Computed values

When a (110) slab of monoclinic ordered AgInTe0.5Se1.5 (space group C2) (terminated by Te over In, from the bulk band edges) is calculated with r2SCAN+rVV10, the ionization potential is 5.38 eV.
When a (110) slab of tetragonal ordered Sr0.8Ca0.2O (space group I4/m) (terminated by SrO over SrO and CaO, from the bulk band edges) is calculated with hybrid DFT (HSE06), the ionization potential is 4.36 eV.
We ran DFT (r2SCAN) on a (10-10) slab of rocksaline MgMoN2 (terminated by Mo (out of MoN2) over 2 N (out of MoN2) and 2 Mg, from the bulk band edges) and found that its ionization potential is 3.02 eV.
When a (11-1) slab of monoclinic AgAlTeS (space group Cc) (terminated by Ag over S, from the bulk band edges) is calculated with r2SCAN+rVV10, the ionization potential is 5.65 eV.